* zinc-blende SiC, vacant C site, 3C polytype, charge +1, spin 1/2, about Cs symmetry, nucleus: C with 4 Si at 1.86 to 1.89 Å, 1.86 Å from the atom with the most spin, mean of 4 alike: HSE06 ¹³C hyperfine tensor eigenvalue with the smallest absolute value 13.5 MHz, A(¹³C) principal value (second largest in magnitude) 13.7 MHz, largest-magnitude principal value of the ¹³C hyperfine tensor 22.9 MHz, core-polarization correction to the ¹³C Fermi-contact hyperfine coupling -2.77 MHz